| compound | system | method | remark | energy of formation for net charge 0 with the electron chemical potential at the VBM [eV] |
|---|---|---|---|---|
| cubic indium sesquioxide | interstitial sodium (Naᵢ), under the most favourable growth conditions for the dopant, Δμ_Na = -1.35 eV relative to the elemental phase | r2SCAN with HSE06 band edges + a hydrogenic model with r2SCAN's band mass | a lower state may be missing; not checked against measurements | 1.63 |